{"formula": "gaseous MoHCl3(PMe3)2", "xc": "PBE0-D3(BJ)", "R(Mo-H), central atom-ligand [angstrom]": 1.676, "shortest Mo-Cl bond length (center to ligand) [angstrom]": 2.364, "longest Mo–Cl distance from central atom to ligand [angstrom]": 2.387, "shortest Mo-P bond length (center to ligand) [angstrom]": 2.433, "longest Mo–P distance from central atom to ligand [angstrom]": 2.490, "central Mo atomic charge from intrinsic atomic orbitals [e]": 0.77}
{"formula": "reaction FeO(OH)2(g) + e⁻ → FeO(OH)(g) + OH⁺(g) + 2e⁻", "xc": "r²SCAN-D4//ωB97X-D3(BJ)", "remark": "not checked against measurements; the double hybrid and the other functionals disagree; a ground state's spin is unsure", "reaction threshold energy from thermochemistry at 0 K [eV]": 16.41}
{"formula": "wurtzite AlN(0001) capacitor with shorted RhAl(110) electrodes", "case": "8 cation monolayers, CsCl-structured RhAl epitaxially strained to the film, atomically sharp interfaces, single domain, layers counted from the interface P points away from", "xc": "r²SCAN+rVV10", "remark": "not checked against measurements; the electrode is strained by up to 6.4%", "out-of-plane polar off-centering of cations relative to anions in cation plane 7 [angstrom]": 0.59, "out-of-plane polar off-centering of cations relative to anions in cation plane 8 [angstrom]": 0.62}
{"formula": "aqueous-phase oxidation by peroxyacetic acid of the Si-Si bond in silicon modeled as a Si(SiH3)2F-SiH3 cluster", "case": "reactants plus 3 explicit H2O, etchant conc. 1 M, multistep oxidative route", "xc": "PBE0-D3(BJ)/SMD//B3LYP-D4", "remark": "this method missed its lab check", "ΔG‡ at 25 °C (maximum rise in G from the reactants or any prior minimum) [kJ mol⁻¹]": 68.9, "common logarithm of the transition-state theory (TST) rate per bond per second in 1 molar etchant at 25 °C": 0.7}
{"formula": "TiSi2 (titanium disilicide)", "sg": "Fddd, orthorhombic", "case": "C54 structure, axes b < a < c, in biaxial tension in (001), equal strains in the plane, free along its normal", "xc": "DFT (PBEsol)", "true stress averaged over the two in-plane directions at ε_biax = 0.8% [GPa]": 2.75, "true stress averaged over the two in-plane directions at ε_biax = 2% [GPa]": 6.41, "true stress averaged over the two in-plane directions at ε_biax = 4% [GPa]": 11.3, "true stress averaged over the two in-plane directions at ε_biax = 6% [GPa]": 15.0, "true stress averaged over the two in-plane directions at ε_biax = 8% [GPa]": 17.6, "true stress averaged over the two in-plane directions at ε_biax = 10% [GPa]": 19.6}
{"formula": "the third intermediate in the aqueous cleavage of the Si-O bond of SiF3-OSiH3 (a cluster model of SiO2) by water (helped by HF)", "case": "3 further explicit waters, etchant at 1 mol/L, associative path; at this point: adduct", "xc": "B3LYP-D4/C-PCM", "silicon–oxygen separation along the bond to the leaving group [angstrom]": 1.903}
{"formula": "monoclinic ZrO2", "sg": "P21/c", "case": "C on O's site, charge +3, spin 1/2, on the O site with 3 Zr at a mean 2.09 Å, about C1 symmetry, nucleus: Zr with 6 O at 2.03 to 2.32 Å and 1 C at 2.48 Å, 2.48 Å from the atom with the most spin", "xc": "DD-PBE0 on HSE06 geometries", "remark": "the isotropic part lacks core polarization", "⁹¹Zr dipolar hyperfine term T (A∥ = a_iso + 2T) [MHz]": -7.67}
{"formula": "Al-doped 3C-SiC (F-43m) with 6.25% of the Si sites substituted (3.0×10²¹ cm⁻³)", "case": "periodic charge-neutral doping, pristine r2SCAN lattice constants, SOC not included", "xc": "DFT (r2SCAN)", "remark": "not checked against measurements", "Fermi level depth below the valence band maximum (undoped host, rigid-band approximation, same hole concentration) [eV]": 0.263, "density of states at the Fermi energy for a rigid-band model of the pristine host with equal hole density [per eV per cm³]": 1.6e+22}
{"formula": "Os (osmium)", "sg": "P6_3/mmc, hexagonal", "case": "(0001) lamella of four cubic-stacked layers, upper and lower faces combined", "xc": "DFT (r2SCAN)", "remark": "not checked against measurements", "fault energy per unit area [mJ/m²]": 1642, "unrelaxed fault energy [mJ/m²]": 1844}
{"formula": "monoclinic P21/c phase of HfO2 with 3.12% uncompensated vacancies on the O sublattice", "case": "lattice-matched to the (001) plane of the polar phase at +2% biaxial strain, in its own lowest-energy orientation, Hf32O62 supercell", "xc": "r²SCAN+rVV10", "density (ρ) [g/cm3]": 10.127, "effective polar optical phonon frequency [cm⁻¹]": 350}
{"formula": "water attack on SiH(OH)2–OSiH3 (molecular model of hydridosilsesquioxane) in the aqueous phase with cleavage of the Si–O bond", "case": "3 additional explicit water molecules, pure water, associative mechanism", "xc": "r²SCAN-D4/SMD//B3LYP-D4", "remark": "this method missed its lab check", "ΔG‡ at 25 °C (maximum rise in G from the reactants or any prior minimum) [kJ mol⁻¹]": 68.8, "base-10 logarithm of the per-bond Eyring rate (s⁻¹) in neat water at 25 °C": 0.7}
{"formula": "threefold-coordinated Si atom (neighbors Ge, O and Si) with F added near the interface of HfO2/SiO2 on Si0.5Ge0.5(001) biaxially strained to match Si", "case": "0.4 Å inside Si0.5Ge0.5 from its lower (001) interface with SiO2 (interface 4)", "xc": "HISS", "remark": "one site in one model; the site was built around H, so may be tight; a lower structure may be missing; not checked against measurements", "detachment energy of fluorine as a free atom, with the charge state staying at 0 [eV]": 6.36, "energy cost of removing the bound F as a free atom with the Fermi energy at the valence band edge E_v of Si0.5Ge0.5 [eV]": 6.36, "energy released on binding a free F atom with the Fermi level in the middle of the Si0.5Ge0.5 band gap [eV]": 6.36, "energy cost of removing the bound F as a free atom with E_F at the conduction band edge of Si0.5Ge0.5 [eV]": 6.22}
{"formula": "the reaction MoH2Cp2* → MoH2(cyclo[CCHCHCHCH])(Cp)* + H* on Si-terminated Mo3Si(110)", "xc": "optB88-vdW//rev-vdW-DF2", "remark": "the same calculation in rev-vdW-DF2 missed its lab check", "energy barrier for the surface reaction from the adsorbed initial state [eV]": 0.30, "energy of the activated complex relative to the reactant in the gas phase [eV]": -1.15}
{"formula": "amorphous In-Ga-Zn oxide (In:Ga:Zn = 5:1:3)", "case": "O atom (bonded to 3 In and 1 Zn; to 3 In without the defect; 3.72 Å from the defect) at an O vacancy (charge 0; the missing O was bonded to 3 In; nearest metals In at 2.0 Å, Zn at 2.2 Å, In at 2.4 Å, In at 2.5 Å and In at 2.9 Å)", "xc": "LAK on r²SCAN geometries", "remark": "such values missed their lab check; a learned potential made the glass; the structure isn't a minimum in HSE06; it may ionize in a larger cell", "¹⁷O quadrupole coupling C_Q (eQV_zz/h) [MHz]": -2.75}
{"formula": "AsH3 adsorbed on bare Co(0001)", "case": "coverage 1.19 per nm², intact", "xc": "vdW-DF2", "remark": "the same calculation in r2SCAN+rVV10 missed its lab check; at best metastable, as a reacted form is lower in r2SCAN+rVV10", "E_ads (negative for stable adsorption) [eV]": -0.48}
{"formula": "amorphous In2O3", "case": "O atom (neighbours In at 2.03 Å (which has 4 O), In at 2.08 Å (6 O), In at 2.09 Å (5 O); 2.72 Å from the defect) at an O vacancy holding one H (charge +1; as H on metal; the missing O was bonded to 4 In; nearest metals In at 2.0 Å, In at 2.1 Å, In at 2.4 Å, In at 2.4 Å and In at 3.7 Å)", "xc": "HSE06 on r²SCAN geometries", "remark": "such values missed their lab check; a learned potential made the glass", "¹⁷O quadrupole coupling C_Q (eQV_zz/h) [MHz]": 5.15, "electric-field-gradient (EFG) asymmetry η": 0.57}
{"formula": "amorphous 2:1:3 indium-gallium-zinc oxide", "case": "O atom (neighbours Zn at 1.90 Å (which has 4 O), Zn at 1.99 Å (5 O), In at 2.18 Å (5 O), Ga at 2.19 Å (5 O)), undefected host, quenched structure no. 2", "xc": "DFT (r2SCAN)", "remark": "not checked against measurements; a learned potential made the glass", "initial-state contribution to the O 1s binding energy shift from the average over O atoms in the defect-free film [eV]": -0.53}
{"formula": "wurtzite AlN", "sg": "P63mc", "case": "vacancy of N, in its lowest form at each charge", "xc": "DFT (r2SCAN)", "remark": "not checked against measurements", "relaxation volume for q = +1, E_F at the VBM [Å^3]": -0.2, "relaxation volume in charge state +1 with the Fermi level at the conduction band minimum [Å^3]": 6.5, "linear strain dependence of the formation energy under in-plane biaxial tension on (001), defect charge +1, Fermi level pinned at the valence band edge [meV/%]": 98, "first derivative of the defect formation energy with respect to tensile strain, [100] uniaxial stress, q = +1, Fermi level pinned at the top of the valence band [meV/%]": 35}
{"formula": "gas-phase dissociation Co(CO)2(NO)(CNMe)⁺ → Co(CO)2(CNMe)⁺ + NO", "case": "CNMe: methyl isocyanide", "xc": "ωB97M-V//ωB97X-D3(BJ)", "remark": "not checked against measurements; far from the other functionals; spin-contaminated", "E_diss at 0 K [eV]": 0.76}
{"formula": "unsupported (0001) slab of corundum-type α-Ga2O3 (space group R-3c) containing 6 cation layers", "case": "H2O adsorbed on both surfaces at 1 per 22 Å² each, indexed to lattice parameters 5.0, 5.0 and 13.4 Å", "xc": "LDA on r²SCAN+rVV10 geometries", "remark": "not checked against measurements; sensitive to the arrangement of H", "vacuum-level difference ΔE_vac between the two sides (absolute value) [eV]": 0.01}
{"formula": "Cl_O in amorphous In-Ga-Zn-O (In:Ga:Zn = 1:2:1)", "case": "O site with nearest neighbors before doping at 1.84 and 1.93 Å (Ga), 2.10 Å (In) and 2.30 Å (Zn), E_C − E_F = 0, energies referred to ½Cl2 and ½O2", "xc": "hybrid DFT (HSE06)", "remark": "a learned potential made the glass; not checked against measurements; one site in one model; includes a lasting rearrangement of the glass", "E_f (q = +1) [eV]": 2.29}
{"formula": "monoclinic hafnium oxide", "sg": "P2_1/c, monoclinic", "case": "H–F complex (H_i–F_O), O site with 3 Hf ligands, mean bond length 2.08 Å, net spin moment 1 μB when the charge is +1 and 0 μB when it is 0, metastable geometry at charge +1", "xc": "hybrid DFT (HSE06)", "remark": "one charge is never the lowest (negative U); the host also self-traps holes; such energies were too low in their lab check", "vertical emission energy for radiative capture of a hole by the defect in charge state 0 [eV]": 0.51, "vertical optical transition energy for hole ionization at q = +1 [eV]": 4.48}
{"formula": "gaseous AsH(OEt)", "case": "name: ethoxohydridoarsenic", "xc": "ωB97M-V//ωB97X-D3(BJ)", "remark": "not checked against measurements", "IP_ad [eV]": 7.76}
{"formula": "amorphous 2:3:1 indium-gallium-zinc oxide", "case": "Ga atom (neighbours O at 1.82, 1.84 and 1.85 Å; nearest metal In at 2.96 Å; 2.19 Å from the defect) at an O vacancy holding one H (charge 0; as H on metal; the missing O was bonded to 2 In and 2 Ga; nearest metals In at 1.7 Å, Zn at 1.8 Å, Ga at 2.2 Å, Ga at 3.2 Å and Ga at 3.6 Å)", "xc": "LAK on r²SCAN geometries", "remark": "not checked against measurements; a learned potential made the glass; it may ionize in a larger cell; the isotropic part lacks core polarization; this form is never the stable one in HSE06", "⁶⁹Ga Fermi-contact hyperfine constant [MHz]": 608, "⁶⁹Ga hyperfine tensor principal component with the smallest absolute value [MHz]": 558, "gallium-69 principal hyperfine parameter A of intermediate magnitude [MHz]": 565, "⁶⁹Ga hyperfine principal value (largest in magnitude) [MHz]": 701}
{"formula": "reaction W(N(CH3)2)* → W(CH3NCH2)* + H* on W(110)", "xc": "harmonic transition-state theory on RPBE//rev-vdW-DF2", "log10 k_fwd (s⁻¹) at 200 °C": 8.3, "log10 k_fwd (s⁻¹) at 300 °C": 9.2, "log10 k_fwd (s⁻¹) at 400 °C": 9.8, "log10 of the reverse rate constant in s⁻¹ at 300 °C, per site at unit coverages": 3.5}
{"formula": "reaction RuH2(PF3)4(g) + 3 [AlH(CH3)2]2(g) → RuAl6(s) + 4 PF3(g) + 4 H2(g) + 12 CH3(g)", "xc": "rev-vdW-DF2", "remark": "this method missed its lab check, putting depositions too far uphill", "ΔE_elec of reaction [eV]": 23.32, "Gibbs reaction energy at 200 °C, all gases at 1 bar each [eV]": 11.31, "Gibbs reaction energy at 300 °C, all gases at 1 bar each [eV]": 9.13, "Gibbs reaction energy at 400 °C, all gases at 1 bar each [eV]": 6.97}
{"formula": "the reaction Al(CH3)ClI* → AlClI* + CH3* on Al-terminated Al3Ta(110)", "xc": "optB88-vdW//rev-vdW-DF2", "remark": "this method puts whole depositions too far uphill", "reaction energy E_rxn, non-interacting separate adsorbates [eV]": 0.57}
{"formula": "gas-phase reaction SiF3N(CH3)2 → SiF3N(CH2)(CH3) + H", "xc": "a collision-limit estimate on CCSD(T)//PBE0-D3(BJ) with Lindemann falloff", "remark": "not checked against measurements", "lg(k_upper / s⁻¹) at 300 °C, 100 Pa of N2": -18.3}
{"formula": "gas-phase reaction Rh(Me-amd)(C2H4)2 → Rh(C2H4)2 + Me-amd", "case": "Me-amd: N,N'-dimethylacetamidinato", "xc": "ωB97M(2)//PBE0-D3(BJ)", "remark": "not checked against measurements; far from the other functionals", "bond strength as the dissociation enthalpy at T = 298 K [kJ mol⁻¹]": 351.4}
{"formula": "gas-phase electron-impact dissociative ionization SnH2 + e⁻ → H⁺ + SnH + 2e⁻", "xc": "ωB97M-V//ωB97X-D3(BJ)", "remark": "not checked against measurements", "reaction threshold energy from thermochemistry at 0 K [eV]": 16.03}
{"formula": "alpha-quartz SiO2", "sg": "P3221", "case": "Sn on Si's site next to a vacancy of O, charge +1, spin 1/2, about C1 symmetry, nucleus: Si with 4 O at 1.60 to 1.62 Å, 3.29 Å from the atom with the most spin", "xc": "hybrid DFT (HSE06)", "remark": "this charge is never the stable one; the isotropic part lacks core polarization", "smallest-magnitude principal value of the ²⁹Si hyperfine tensor [MHz]": -14.9, "median-magnitude eigenvalue of A(²⁹Si) [MHz]": -15.0, "²⁹Si HF tensor principal value A_ii (largest in magnitude) [MHz]": -20.5}
{"formula": "amorphous InGaZnO4", "case": "In atom (with a share of the trapped electrons; neighbours O at 2.17, 2.19, 2.26, 2.30 and 2.31 Å; nearest metal In at 2.97 Å; 3.21 Å from the defect) at interstitial H (charge -1; as a hydroxyl; nearest metals Ga at 2.5 Å, Ga at 2.5 Å, Ga at 2.8 Å, Ga at 2.9 Å and In at 3.0 Å)", "xc": "r²SCAN ΔSCF", "remark": "not checked against measurements; a learned potential made the glass; metals trap two of the electrons, and in HSE06 such forms are almost never as stable as charge +1; includes a lasting rearrangement of the glass; without the cell's charged background, about 0.2 eV higher per unit of positive charge", "XPS chemical shift ΔE_b of the In 3d level relative to its mean in the defect-free film [eV]": -0.15}